alpha-W, Zn–vacancy pair (Zn_W–V_W), lowest-energy structure on the migration pathway by PBEsol (remark: this method missed its lab check) -> defect relaxation volume -7.1 Å3
alpha-quartz SiO2 [P3221], As on O's site, in its lowest form at each charge by DD-r2SCAN (remark: not checked against measurements) -> relaxation volume ΔV_rel of the 0 charge state 33.3 Å3
4H-SiC [#186], interstitial Sn atom (Sn_i), lowest-energy structure on the migration pathway by PBEsol (remark: a rival form or path lies close; not checked against measurements) -> ΔV_rel (q = +2, EF = EV) 20.9 Å3, trace of the relaxation volume tensor for q = +2, EF at the CBM 21.2 Å3
ordered Hf0.5Zr0.5O2 [#7], Ta at the Hf position (Ta_Hf), ordered alloy, lowest-energy configuration for each charge state by DD-r2SCAN (remark: not checked against measurements) -> ΔV_rel (q = +1, EF = EV) -3.6 Å3, trace of the relaxation volume tensor for q = +1, EF at the CBM -1.4 Å3, biaxial strain coefficient of the formation energy ((001) plane, tensile strain positive) in charge state +1, Fermi energy at the valence-band maximum 61 meV/%, formation energy change per unit tensile strain under [100] uniaxial stress, q = +1, EF at the valence band maximum -10 meV/%